compound; space group; theory; calculated band gap Eg [eV]
SnSiO3; R-3; GW (G₀W₀@HSE06); 3.67